Calculated properties

According to RPBE, Sn at the Mo(110)/β-Si3N4(0001) coincidence interface (one solute atom per 1.05 nm², matched at 15:2 surface cells, rotated by 19.5°, Si3N4 strained by 3.6% and 1.5%) (remark: the same calculation in r2SCAN missed its lab check; an idealized interface, with no sites tried inside the Si3N4; the fracture surfaces are metastable) has a Rice-Wang change in work of separation per solute atom, solute on the Mo fracture surface (negative if embrittling) of -1.24 eV.
At the r²SCAN level, Ti at the Σ3 (111)[1-10] symmetric tilt grain boundary of bcc Mo (one solute atom per 0.69 nm²) (remark: only its sign was checked against measurements) shows an effect of solute on work of separation, per solute atom, Rice-Wang (positive = cohesion-enhancing, negative = embrittling), ground-state solute site on either fracture surface of -0.20 eV and a change in work of separation per area, solute in the most favourable surface site on either side of the fracture of -0.05 J/m^2.
At the GGA-PBEsol level, Ni on the Si site at the Σ11 (113)[1-10] symmetric tilt grain boundary in fluorite CoSi2 (one solute atom per 0.94 nm²) (remark: not checked against measurements; the fracture surfaces are metastable) shows a solute-induced change in the work of separation per solute atom in the Rice-Wang model, solute staying where cleavage leaves it (negative = embrittling) of 0.92 eV.
According to GGA-PBEsol, Ti substituting for Al at the (112)[1-10] symmetric tilt grain boundary in θ-CuAl2 (one solute atom per 0.83 nm²) (remark: not checked against measurements; the fracture surfaces are metastable) has a solute-induced change in the work of separation per solute atom in the Rice-Wang model, solute staying where cleavage leaves it (negative = embrittling) of 1.62 eV.